Calculated properties

Calculations on Pt_Pd in Co5Pd (space group #164) (25% Pt doping) with WC yield a near-Fermi-level density of states (DOS, window half-width ≈ 0.4 eV) of 0.993 states/eV per atom, a spin polarization near the Fermi level of -48.01 %, a total spin magnetic moment of the cell of 33.52 Bohr magnetons and a max. atomic spin moment m_s of 1.805 Bohr magnetons.
With PET-OMat-S+D3(BJ) (machine-learned potential), we obtain for BeZnMg6S8 (space group #38) a S-wave velocity of the polycrystalline material of 3.107 km/s and a Debye temperature from elastic constants of 378.4 K.
With hybrid DFT (HSE06), we obtain for the LiMgInO3(010) surface (space group #44) (thickness t = 4.3 Å) a calculated electronic band gap of 3.50 eV.
Calculations on CdMgZnS3 (space group Pm) with DFT (PBEsol) yield an effective mass of electrons of 0.18 m0.
With DFT (PBEsol), we obtain for Ti3WAl2C2 (space group #156) a near-Fermi-level density of states (DOS, window half-width ≈ 0.4 eV) of 0.383 states/eV per atom.
Calculations on Ti3S (space group Cmcm) with optB86b-vdW yield a near-Fermi-level density of states (DOS, window half-width ≈ 0.4 eV) of 0.844 states/eV per atom.
Calculations on TaNb2O6 (space group P42/mnm) with SevenNet-0 (machine-learned potential) yield a ΔE_f of -2.54 eV atom⁻¹.
With PET-MAD-S 1.6 (machine-learned potential), we obtain for Rh4Al (space group #87) a c44 of 138.6 GPa and a Hill-averaged Poisson ratio of 0.313.
Calculations on AlB6P5As2 (space group #8) with DFT (r2SCAN) yield a near-Fermi-level density of states (DOS, window half-width ≈ 0.4 eV) of 0.122 states/eV per atom.
Calculations on the wolframite indium niobate(010) surface (thickness t = 11.6 Å) with DFT (r2SCAN) yield a CBM depth below vacuum of 3.58 eV.
Calculations on C_N (next to 2 In, 2 Sc and 2 Y) in YSc4In3N8 (space group #12) (1 out of 16) with MS0 (remark: doubtful: it includes the strain energy of another functional's geometry) yield a substitution energy E_sub of 3.79 eV.
Calculations on NiCo2Pd (space group #156) with hybrid DFT (HSE06) yield a cell volume per atom of 12.8 A^3/atom.
With DFT (r2SCAN), we obtain for the CaInClBr2(100) surface (space group #63) (thickness t = 8.5 Å) a CBM depth below vacuum of 2.63 eV.
With r²SCAN+rVV10, we obtain for H_O in 2H delafossite copper aluminum oxide (1 out of 16) a calculated width of the largest electronic gap close to E_F of 1.982 eV and a calculated highest occupied to lowest unoccupied eigenvalue gap of 0.000 eV.
With DFT (PBEsol), we obtain for Sn2La3BiPb2O12 (space group #146) (remark: doubtful: the cell and its end members may not have kept one structure) an enthalpy of mixing ΔH_mix from the R3 end members SnBi2PbO6 and SnLa2PbO6 of 4.664 meV/atom.
Calculations on Nb substituting for Cu in delafossite YCuO2 (space group R-3m) (25% Nb) with DFT (PBEsol) yield a total spin magnetic moment of the cell of 2 Bohr magnetons.
Calculations on neutral V_Mg in MgPt6Bi (space group #123) (32-atom simulation cell, with respect to the elemental phases) with DFT (r2SCAN) yield a formation energy E_f of 3.32 eV.
Calculations on TaIr (space group #123) with PET-OMat-S (machine-learned potential) (remark: without LO-TO splitting) yield a top zone-centre optical mode of 166 cm-1.
With r²SCAN+rVV10, we obtain for MnSnSe4 (space group #12) a ΔE_f of -0.53 eV atom⁻¹.
With MS0, we obtain for Sn_Co (site 1 of 2) in orthorhombic dicobalt silicide (1 out of 16) a near-Fermi-level density of states (DOS, window half-width ≈ 0.4 eV) of 0.433 states/eV per atom, a spin polarization near the Fermi level of 6.84 %, a total spin magnetic moment of the cell of 8.147 Bohr magnetons and a max. atomic spin moment m_s of 1.304 Bohr magnetons.
Calculations on the RhPtNiGa(110) surface (space group #216) (thickness t = 4.2 Å) with N12 (remark: doubtful: it includes the strain energy of another functional's geometry) yield an E_surf of 1.80 J/m².
With OFR2, we obtain for ordered AgAlS0.5Te1.5 (space group #5) an effective mass of electrons of 0.16 m0.
With PET-OMAD-S (machine-learned potential), we obtain for PdZrSb2 (space group #129) a lowest q = 0 optical phonon frequency ν_opt (minus sign if imaginary) of 55.97 cm-1.
With DFT (PBEsol), we obtain for Ti6VCrMn8 (space group #139) a ΔE_f of -0.27 eV atom⁻¹.